With r2SCAN, we obtain for Nb₄AlC₃ MAX phase a 400–700 nm absorption cross section per volume of a sphere in water in the small-particle limit of 9.5 μm²/μm³ and a 700–1350 nm absorption cross section per volume of a sphere in water in the small-particle limit of 2.5 μm²/μm³.